Calculated properties

With PET-OMat-S (machine-learned potential), we obtain for GaCu₂AgS₄ (I4̄2m) a cell volume per atom of 19.7 Å3/atom.
With r2SCAN+rVV10, we obtain for CuCo₃Ta₂ (R3̄m) a cell volume per atom of 12.5 Å3/atom.
Calculations on Y2CN2O2 (P-3m1) with SCAN+rVV10 yield a cell volume per atom of 13.8 Å3/atom.
Calculations on MoRh2 (Cmcm) with HSE yield a cell volume per atom of 13.9 Å3/atom.
Calculations on Hg₃Cd₃S₂Se₄ (P3m1) with r²SCAN yield a cell volume per atom of 28.0 Å3/atom.
With HSE, we obtain for Al₂Cs₂P₂S (C2/m) (+1% (001) biaxial strain) a cell volume per atom of 28.4 Å3/atom.
With PET-MAD-S 1.6 (machine-learned potential), we obtain for Mg3Au4Zn (P4/mmm) a cell volume per atom of 17.1 Å3/atom.
With GGA-PBEsol, we obtain for NiB₄ (R3̄m) a cell volume per atom of 7.2 Å3/atom.
With GGA-PBEsol, we obtain for AuNa₄IBrCl (P2/m) (uniaxial [001] strain of +0.8%) a cell volume per atom of 26.8 Å3/atom.
Calculations on CoBe₅ (F4̄3m) with HSE yield a cell volume per atom of 7.9 Å3/atom.
With MACE-MPA-0 (machine-learned potential), we obtain for CuLaBaSe₄ (I4mm) a cell volume per atom of 25.6 Å3/atom.
With rVV10, we obtain for Hf₂S₃Se (P3̄m1) a cell volume per atom of 23.5 Å3/atom.